{"formula": "a-In–Ga–Zn–O with cation ratio In:Ga:Zn = 1:1:4", "case": "Zn atom (neighbours O at 1.94, 1.98 and 2.14 Å; H at 1.62 Å; nearest metal Zn at 2.93 Å; 1.62 Å from the defect) at an O vacancy holding one H (charge -1; as H on metal; the missing O was bonded to 1 Ga and 2 Zn; nearest metals Ga at 1.6 Å, Zn at 1.7 Å, Zn at 2.3 Å, Zn at 3.1 Å and Zn at 3.2 Å)", "xc": "HSE06 on r2SCAN geometries", "remark": "such values missed their lab check; a learned potential made the glass; metals trap two of the electrons, and in HSE06 such forms are almost never as stable as charge +1", "⁶⁷Zn NQCC (C_Q) [MHz]": 21.0, "quadrupole asymmetry parameter η": 0.46}
{"formula": "a-In–Ga–Zn–O with cation ratio In:Ga:Zn = 1:4:1", "case": "Zn atom (bonded to 4 O; 3.71 Å from the defect) at an O vacancy holding one H (charge +1; as H on metal; the missing O was bonded to 2 Ga and 1 Zn; nearest metals Ga at 1.9 Å, Ga at 1.9 Å, Zn at 2.3 Å, Zn at 3.6 Å and Zn at 3.7 Å)", "xc": "HSE06 on r2SCAN geometries", "remark": "such values missed their lab check; a learned potential made the glass; the sign means little, as η is near 1", "⁶⁷Zn NQCC (C_Q) [MHz]": -17.9}
{"formula": "amorphous In-Zn-O with In:Zn = 1:5", "case": "Zn atom (bonded to 4 O; 3.07 Å from the defect) at interstitial H (charge -1; as H on metal; nearest metals Zn at 1.7 Å, Zn at 1.8 Å, Zn at 2.2 Å, Zn at 2.7 Å and Zn at 2.7 Å)", "xc": "r2SCAN", "remark": "such values missed their lab check; a learned potential made the glass; usually not the lowest form at this charge", "⁶⁷Zn NQCC (C_Q) [MHz]": -6.5, "quadrupole asymmetry parameter η": 0.82}
{"formula": "amorphous Ga-Zn-O with Ga:Zn = 1:2", "case": "Zn atom (bonded to 5 O at 1.95 to 2.27 Å), pristine structure from quench run 3", "xc": "LAK on r2SCAN geometries", "remark": "such values missed their lab check; a learned potential made the glass", "⁶⁷Zn NQCC (C_Q) [MHz]": 21.6}
{"formula": "amorphous In-Zn oxide (In:Zn = 1:3)", "case": "Zn atom (bonded to 4 O; 3.98 Å from the defect) at an O vacancy holding one H (charge +1; as H on metal; the missing O was bonded to 4 Zn; nearest metals Zn at 1.9 Å, Zn at 2.0 Å, Zn at 2.1 Å, Zn at 2.7 Å and Zn at 3.4 Å)", "xc": "LAK on r2SCAN geometries", "remark": "such values missed their lab check; a learned potential made the glass", "⁶⁷Zn NQCC (C_Q) [MHz]": 26.2}
{"formula": "amorphous Ga-Zn oxide (Ga:Zn = 5:1)", "case": "Zn atom (bonded to 4 O; to 5 O without the defect; 2.27 Å from the defect) at an O vacancy (charge 0; the missing O was bonded to 2 Ga and 1 Zn; nearest metals Ga at 1.4 Å, Ga at 1.6 Å, Zn at 2.3 Å, Ga at 2.8 Å and Ga at 3.2 Å)", "xc": "HSE06 on r2SCAN geometries", "remark": "such values missed their lab check; a learned potential made the glass", "⁶⁷Zn NQCC (C_Q) [MHz]": 24.3}
{"formula": "a-In–Ga–Zn–O with cation ratio In:Ga:Zn = 3:1:1", "case": "Zn atom (bonded to 4 O; 3.71 Å from the defect) at an O vacancy holding one H (charge +1; as H on metal; the missing O was bonded to 2 In and 2 Zn; nearest metals Zn at 1.9 Å, Zn at 1.9 Å, In at 2.1 Å, In at 2.5 Å and Zn at 3.7 Å)", "xc": "HSE06 on r2SCAN geometries", "remark": "such values missed their lab check; a learned potential made the glass", "⁶⁷Zn NQCC (C_Q) [MHz]": -29.0}
{"formula": "a-In–Ga–Zn–O with cation ratio In:Ga:Zn = 2:1:2", "case": "Zn atom (bonded to 5 O; 3.54 Å from the defect) at interstitial H (charge +1; as a hydroxyl; nearest metals Zn at 2.4 Å, In at 2.7 Å, In at 2.7 Å, In at 2.8 Å and Zn at 2.9 Å)", "xc": "r2SCAN", "remark": "such values missed their lab check; a learned potential made the glass", "⁶⁷Zn NQCC (C_Q) [MHz]": 35.3, "quadrupole asymmetry parameter η": 0.58}
{"formula": "amorphous In-Ga-Zn oxide (In:Ga:Zn = 5:1:6)", "case": "Zn atom (bonded to 4 O at 1.91 to 1.98 Å), defect-free, quenched sample 6", "xc": "LAK on r2SCAN geometries", "remark": "such values missed their lab check; a learned potential made the glass", "⁶⁷Zn NQCC (C_Q) [MHz]": -8.1}
{"formula": "amorphous In-Ga-Zn oxide (In:Ga:Zn = 1:2:1)", "case": "Zn atom (bonded to 5 O; 3.62 Å from the defect) at an O vacancy with one H 3.5 Å away (charge -1; as H on metal; the missing O was bonded to 1 In and 2 Ga; the metals nearest to the vacant site are In at 1.5 Å, Ga at 1.7 Å, In at 2.6 Å, Ga at 2.9 Å and Ga at 3.2 Å)", "xc": "HSE06 on r2SCAN geometries", "remark": "such values missed their lab check; a learned potential made the glass; metals trap two of the electrons, and in HSE06 such forms are almost never as stable as charge +1", "⁶⁷Zn NQCC (C_Q) [MHz]": 11.8}
{"formula": "amorphous In-Zn-O with In:Zn = 2:1", "case": "Zn atom (bonded to 4 O; to 5 O without the defect; 2.73 Å from the defect) at an O vacancy (charge +2; the missing O was bonded to 3 In and 1 Zn; nearest metals In at 2.3 Å, In at 2.3 Å, In at 2.6 Å, Zn at 2.7 Å and In at 3.3 Å)", "xc": "LAK on r2SCAN geometries", "remark": "such values missed their lab check; a learned potential made the glass; includes a lasting rearrangement of the glass", "⁶⁷Zn NQCC (C_Q) [MHz]": 30.8}
{"formula": "a-In–Ga–Zn–O with cation ratio In:Ga:Zn = 1:3:6", "case": "Zn atom (bonded to 3 O; to 4 O without the defect; 1.36 Å from the defect) at an O vacancy with one H 4.2 Å away (charge -1; as H on metal; the missing O was bonded to 1 Ga and 3 Zn; the metals nearest to the vacant site are Zn at 1.4 Å, Zn at 1.4 Å, Zn at 1.6 Å, Zn at 3.4 Å and Zn at 3.4 Å)", "xc": "LAK on r2SCAN geometries", "remark": "such values missed their lab check; a learned potential made the glass; metals trap two of the electrons, and in HSE06 such forms are almost never as stable as charge +1", "⁶⁷Zn NQCC (C_Q) [MHz]": 13.3}